{"formula": "CSi3", "sg": "P-4m2", "case": "v_Si^× (next to 4 Si), 32-atom simulation cell", "xc": "GGA-PBEsol", "density of states within about 0.4 eV of the Fermi level [states/eV per atom]": 0.116}
{"formula": "β-SiC", "xc": "GLLB-SC", "computed band gap [eV]": 2.51, "observed": "band gap 2.42 eV (zincblende, 300 K, indirect)"}